First-principles data

Fe2Pd7 [P-31m] / MACE-MPA-0 (machine-learned potential) / Voigt–Reuss–Hill shear modulus 60.78 GPa / Hill-averaged Young's modulus 162.0 GPa / c11 247.2 GPa / c12 118.1 GPa / c13 103.6 GPa / c33 310.8 GPa
Cu4Al [P213] / DFT-PBEsol (remark: doubtful) / electronic density of states near the Fermi level (within about 0.4 eV) 0.306 states/eV per atom
TaVGe [Imma], -2.4% uniaxial strain along [100], other dimensions held / DFT-HSE06 / computed energy gap 0.00 eV
LiSc4Co2 [R-3m] / PET-OMat-S (machine-learned potential) / atomic volume 18.0 A^3/atom